LAK on r2SCAN geometries gives an O atom (bonded to 2 In and 2 Zn; 3.20 Å from the defect) at an O vacancy (charge 0; the missing O was bonded to 1 In, 1 Ga and 2 Zn; nearest metals Ga at 1.7 Å, Zn at 1.8 Å, Zn at 1.9 Å, In at 2.6 Å and Ga at 3.3 Å) in a-InGaZnO (In:Ga:Zn = 3:1:2) (remark: such values missed their lab check; a learned potential made the glass) a quadrupole coupling C_Q of ¹⁷O of -1.63 MHz.

LAK on r2SCAN geometries predicts that an O atom (bonded to 2 In and 2 Zn at 2.06 to 2.14 Å) in a-InGaZnO (In:Ga:Zn = 5:1:3) (undefected host, quenched structure no. 4) (remark: such values missed their lab check; a learned potential made the glass) has a quadrupole coupling C_Q of ¹⁷O of -1.54 MHz.

LAK on r2SCAN geometries predicts that an O atom (bonded to 1 In, 1 Ga and 1 Zn; to 1 In, 1 Ga and 2 Zn without the defect; 2.54 Å from the defect) at an O vacancy (charge 0; the missing O was bonded to 1 Ga and 3 Zn; nearest metals Zn at 1.5 Å, Zn at 1.6 Å, Zn at 1.9 Å, Ga at 2.6 Å and Zn at 3.1 Å) in a-InGaZnO (In:Ga:Zn = 1:3:6) (remark: such values missed their lab check; a learned potential made the glass; includes a lasting rearrangement of the glass) has a quadrupole coupling C_Q of ¹⁷O of 4.52 MHz.

HSE06 on r2SCAN geometries gives an O atom (bonded to 1 In, 1 Ga and 1 Zn; 2.79 Å from the defect) at interstitial H (charge -1; as H on metal; nearest metals Zn at 1.6 Å, In at 2.1 Å, Ga at 2.3 Å, Ga at 2.9 Å and Ga at 3.0 Å) in amorphous InGaZnO4 (cooled at 270 K/ps) (remark: such values missed their lab check; a learned potential made the glass; usually not the lowest form at this charge) a quadrupole coupling C_Q of ¹⁷O of 3.96 MHz.

HSE06 on r2SCAN geometries predicts that an O atom (bonded to 3 In and 1 Zn; 3.52 Å from the defect) at an O vacancy (charge 0; the missing O was bonded to 1 In, 1 Ga and 1 Zn; nearest metals Zn at 1.7 Å, In at 1.8 Å, Ga at 2.4 Å, Zn at 2.9 Å and In at 3.2 Å) in amorphous In-Ga-Zn oxide (In:Ga:Zn = 2:1:2) (remark: such values missed their lab check; a learned potential made the glass) has a quadrupole coupling C_Q of ¹⁷O of -2.12 MHz.

LAK on r2SCAN geometries gives an O atom (bonded to 1 In and 3 Zn; to 2 In and 2 Zn without the defect; 3.05 Å from the defect) at an O vacancy holding two H (charge 0; as two H on metals; the missing O was bonded to 3 In and 1 Zn; nearest metals In at 2.1 Å, Zn at 2.3 Å, In at 2.5 Å, In at 2.6 Å and Zn at 3.4 Å) in a-InGaZnO (In:Ga:Zn = 1:1:2) (remark: such values missed their lab check; a learned potential made the glass; includes a lasting rearrangement of the glass) a quadrupole coupling C_Q of ¹⁷O of -2.73 MHz.

r²SCAN gives an O atom (bonded to 2 In, 1 Ga and 1 Zn at 1.84 to 2.34 Å) in a-InGaZnO (In:Ga:Zn = 2:1:1) (undefected host, quenched structure no. 1) (remark: such values missed their lab check; a learned potential made the glass) a quadrupole coupling C_Q of ¹⁷O of 2.90 MHz and a field-gradient asymmetry η of 0.55.

r²SCAN predicts that an O atom (bonded to 2 In and 1 Ga; 3.01 Å from the defect) at interstitial H (charge -1; as a hydroxyl; nearest metals In at 2.4 Å, In at 2.5 Å, In at 2.9 Å, Ga at 2.9 Å and Ga at 3.3 Å) in a-InGaZnO (In:Ga:Zn = 3:1:1) (remark: such values missed their lab check; a learned potential made the glass; metals trap two of the electrons, and in HSE06 such forms are almost never as stable as charge +1) has a quadrupole coupling C_Q of ¹⁷O of 5.30 MHz and a field-gradient asymmetry η of 0.64.

HSE06 on r2SCAN geometries predicts that an O atom (bonded to 4 In; 3.30 Å from the defect) at interstitial H (charge +1; as a hydroxyl; nearest metals In at 2.6 Å, In at 2.7 Å, In at 2.8 Å, In at 2.9 Å and In at 3.1 Å) in amorphous In2O3 (remark: such values missed their lab check; a learned potential made the glass) has a quadrupole coupling C_Q of ¹⁷O of -2.02 MHz.

LAK on r2SCAN geometries gives an O atom (bonded to 1 Ga and 3 Zn; 2.98 Å from the defect) at interstitial H (charge -1; as H on metal; nearest metals Zn at 1.6 Å, Ga at 2.6 Å, Zn at 2.6 Å, Zn at 3.0 Å and Ga at 3.1 Å) in a-GaZnO (Ga:Zn = 1:1) (remark: such values missed their lab check; a learned potential made the glass; usually not the lowest form at this charge) a quadrupole coupling C_Q of ¹⁷O of -2.04 MHz.

HSE06 on r2SCAN geometries gives an O atom (bonded to 2 In and 2 Zn; 3.14 Å from the defect) at an O vacancy (charge 0; the missing O was bonded to 1 In and 3 Zn; nearest metals In at 1.5 Å, Zn at 1.8 Å, Zn at 1.9 Å, Zn at 2.6 Å and Zn at 3.0 Å) in a-InGaZnO (In:Ga:Zn = 5:1:6) (remark: such values missed their lab check; a learned potential made the glass) a quadrupole coupling C_Q of ¹⁷O of 2.52 MHz.

r²SCAN gives an O atom (bonded to 3 In and 1 Ga; 2.97 Å from the defect) at interstitial H (charge -1; as H on metal; nearest metals Ga at 1.6 Å, Ga at 2.0 Å, Ga at 2.8 Å, In at 3.2 Å and In at 3.2 Å) in a-InGaO (In:Ga = 1:1) (remark: such values missed their lab check; a learned potential made the glass; usually not the lowest form at this charge) a quadrupole coupling C_Q of ¹⁷O of 2.67 MHz and a field-gradient asymmetry η of 0.51.

LAK on r2SCAN geometries gives an O atom (bonded to 2 In, 1 Ga and 1 Zn at 1.91 to 2.26 Å) in a-InGaZnO (In:Ga:Zn = 4:2:3) (undefected host, quenched structure no. 1) (remark: such values missed their lab check; a learned potential made the glass) a quadrupole coupling C_Q of ¹⁷O of 2.75 MHz.

r²SCAN predicts that an O atom (bonded to 1 In, 1 Ga and 1 Zn; 2.72 Å from the defect) at an O vacancy holding one H (charge -1; as H on metal; the missing O was bonded to 1 Ga and 2 Zn; nearest metals Ga at 1.9 Å, Zn at 2.0 Å, Zn at 2.5 Å, Zn at 3.5 Å and Zn at 3.6 Å) in a-InGaZnO (In:Ga:Zn = 1:1:4) (remark: such values missed their lab check; a learned potential made the glass; metals trap two of the electrons, and in HSE06 such forms are almost never as stable as charge +1; includes a lasting rearrangement of the glass) has a quadrupole coupling C_Q of ¹⁷O of 5.28 MHz and a field-gradient asymmetry η of 0.61.

HSE06 on r2SCAN geometries predicts that an O atom (bonded to 3 Ga; 3.53 Å from the defect) at interstitial H (charge +1; as a hydroxyl; nearest metals Ga at 2.4 Å, Ga at 2.6 Å, In at 2.6 Å, Ga at 2.8 Å and Ga at 2.9 Å) in amorphous In-Ga-Zn oxide (In:Ga:Zn = 1:4:1) (remark: such values missed their lab check; a learned potential made the glass; includes a lasting rearrangement of the glass) has a quadrupole coupling C_Q of ¹⁷O of 6.72 MHz.

LAK on r2SCAN geometries gives an O atom (bonded to 1 Ga and 2 Zn; 3.81 Å from the defect) at an O vacancy (charge +2; the missing O was bonded to 4 Zn; nearest metals Zn at 2.1 Å, Zn at 2.4 Å, Zn at 2.5 Å, Zn at 2.9 Å and Ga at 3.0 Å) in a-GaZnO (Ga:Zn = 1:2) (remark: such values missed their lab check; a learned potential made the glass; includes a lasting rearrangement of the glass) a quadrupole coupling C_Q of ¹⁷O of 4.90 MHz.

LAK on r2SCAN geometries predicts that an O atom (bonded to 1 In, 1 Ga and 1 Zn; 3.58 Å from the defect) at an O vacancy holding one H (charge -1; as H on metal; the missing O was bonded to 2 In, 1 Ga and 1 Zn; nearest metals Ga at 1.8 Å, In at 1.9 Å, Zn at 2.6 Å, In at 3.0 Å and Ga at 3.6 Å) in a-InGaZnO (In:Ga:Zn = 1:3:2) (remark: such values missed their lab check; a learned potential made the glass; it may ionize in a larger cell; metals trap two of the electrons, and in HSE06 such forms are almost never as stable as charge +1) has a quadrupole coupling C_Q of ¹⁷O of 4.85 MHz.

r2SCAN with semicore states gives an O atom (bonded to 3 In and 1 Ga at 1.86 to 2.25 Å) in a-InGaO (In:Ga = 3:1) (undefected host, quenched structure no. 4) (remark: such values missed their lab check; a learned potential made the glass) a quadrupole coupling C_Q of ¹⁷O of 2.87 MHz.

LAK on r2SCAN geometries predicts that an O atom (bonded to 3 Ga; 3.63 Å from the defect) at an O vacancy (charge +2; the missing O was bonded to 3 Ga; nearest metals Ga at 2.2 Å, Ga at 2.4 Å, Ga at 2.7 Å, Ga at 3.4 Å and Ga at 3.5 Å) in glassy Ga$_{2}$O$_{3}$ (remark: such values missed their lab check; a learned potential made the glass) has a quadrupole coupling C_Q of ¹⁷O of 4.98 MHz.